According to r2SCAN, trigonal Al₆PAs₅ [No. 156] has an electron effective mass m* of 0.32 m0. According to HSE06@PBE, cubic Cd₄Al₆O₁₂S [No. 217] (-1% strain applied along the [111] axis) has a theoretical lowest direct band-gap energy E_dir of 4.312 eV. At the r2SCAN level, orthorhombic HfWO₄ [No. 65] (ε_biax = -1.5% in the (001) plane) shows a unit-cell edge length a of 6.665 Å, a unit cell dimension b of 6.823 Å, a unit cell dimension c of 3.114 Å, a ρ of 9.997 g/cm3, a ⟨dNN⟩ of 2.017 Å and a distance from tungsten to the closest atom in its first coordination shell of 1.980 Å. According to LDA, PbCaTi2O6 [P4/mmm] has a formation energy per atom of -3.02 eV atom⁻¹. At the PET-OMat-S (machine-learned potential) level, trigonal BaHg₂P₂ [No. 164] shows a formation energy per atom of -0.35 eV atom⁻¹. At the PBE level, tetragonal NiCuAl₃ [No. 107] shows an atomic volume of 13.6 A^3/atom. At the PBE level, cubic PtIrSi [No. 216] shows a density of states within about 0.2 eV of the Fermi energy of 0.290 states/eV per atom and a mean Fermi velocity ⟨vF⟩ of 10.63 10⁵ m/s. According to r2SCAN, orthorhombic Cd₂CrO₄ [No. 69] (remark: not the ground state; doubtful) has a density of states within about 0.4 eV of the Fermi energy of 0.283 states/eV per atom. At the PBE level, rhombohedral HfTiBN [No. 160] (ε_biax = +0.5% in the (0001) plane) shows a density of states within about 0.2 eV of the Fermi energy of 0.224 states/eV per atom, a mean Fermi velocity ⟨vF⟩ of 4.154 10⁵ m/s, an E_strain of 0.760 meV/atom and an average in-plane stress (tensile positive) of 2.112 GPa. According to PET-OMat-S (machine-learned potential), trigonal Li₃Mg₅ [No. 156] has a lowest ω_opt(Γ) (< 0 if imaginary) of 47.01 1/cm. At the PBEsol level, rhombohedral Sc₄Al₃N₇ [No. 166] ((0001) biaxial strain, ε∥ = -4.5%, ε⊥ = 0) (remark: doubtful: the gap is so narrow that the bands may be inverted) shows a directional harmonic mean hole mass ⟨1/mh*⟩⁻¹ of 0.524 m0. According to PET-MAD-S 1.6 (machine-learned potential), hexagonal Ti₂TaC₂Si [No. 186] has a bulk modulus B of 185 GPa. According to r2SCAN, beta-hafnium has a density of states within about 0.2 eV of the Fermi energy of 1.870 states/eV per atom. According to PET-MAD-S 1.6+D3(BJ) (machine-learned potential), In7GaTeSe7 [P3m1] has a formation energy per atom of -0.62 eV atom⁻¹. According to LDA, CaHf2O5 [Cmcm] (+1.5% biaxial strain in the (001) plane, other dimensions held) has an E_strain of 7.346 meV/atom and an average in-plane stress (tensile positive) of 5.824 GPa. According to optB86b-vdW, cubic LuPtBi [No. 215] has a theoretical band gap Eg of 0.00 eV. At the PBE level, cubic CaVO3 [Pm-3m] (at 3 GPa) shows a density of states within about 0.2 eV of the Fermi energy of 0.316 states/eV per atom and a spin polarization ratio near the Fermi energy of 14.70 %. At the HSE06@PBE level, trigonal Zn₄S₃Se [No. 156] (ε_biax = +1.5% in the (0001) plane) shows a theoretical band gap Eg of 2.72 eV. At the PBE level, BiMnO3 [R3m] (-3% biaxial strain in the (11-20) plane, other dimensions held) (remark: doubtful) shows a density of states within about 0.2 eV of the Fermi energy of 0.138 states/eV per atom and a spin polarization ratio near the Fermi energy of 80.72 %. At the PBE level, K2NiF4-type strontium orthotitanate (ε_biax = +2% in the (110) plane) (remark: doubtful) shows a directional harmonic mean hole mass ⟨1/mh*⟩⁻¹ of 1.559 m0. At the rigid-ion Morse (force field) level, orthorhombic CaZn₆O₇ [No. 44] (remark: without LO-TO splitting) shows a highest Γ-point phonon frequency of 665 1/cm. At the PET-OMat-S (machine-learned potential) level, NiCu2Al [P2/m] shows a formation energy per atom of -0.25 eV atom⁻¹. According to GFN1-xTB (tight binding), GeSi7 [Amm2] (+1% uniaxial strain along [001]) (remark: without LO-TO splitting) has a highest Γ-point phonon frequency of 440 1/cm. At the PBEsol level, monoclinic La₂Nb₂O₉ [No. 12] shows a mean Nb-site bond distance (CN = 6) of 1.987 Å. At the PBE level, tetragonal RuRe₄ [No. 139] (external pressure of 3 GPa) shows a theoretical band gap Eg of 0.00 eV. According to PBEsol, tetragonal Pb₂LaNbO₆ [No. 123] has an atomic volume of 15.9 A^3/atom. According to PBEsol, trigonal Ge₂Si₉C [No. 156] has an atomic volume of 19.0 A^3/atom. According to HSE06+D3(BJ), SnGe [F-43m] (at 6 GPa) has a theoretical band gap Eg of 0.79 eV. According to r2SCAN, orthorhombic Hf₃TiO₈ [No. 65] has a formation energy per atom of -3.64 eV atom⁻¹. According to LAK, tetragonal NiCu₂AuSn₂ [No. 107] (remark: doubtful: it includes the strain energy of another functional's geometry) has a formation energy per atom of 0.09 eV atom⁻¹. At the Tersoff (force field) level, orthorhombic Ge₃Si₅ [No. 35] (-0.8% strain applied along the [010] axis) shows a lowest ω_opt(Γ) (< 0 if imaginary) of 171.2 1/cm. According to PBE, orthorhombic Y₂Fe₅Ni₅ [No. 38] (ε_biax = +2% in the (001) plane) has a density of states within about 0.4 eV of the Fermi energy of 0.989 states/eV per atom, a spin polarization ratio near the Fermi energy of -51.69 %, a max. atomic spin moment ms of 2.504 Bohr magnetons and an average in-plane stress (tensile positive) of 4.252 GPa.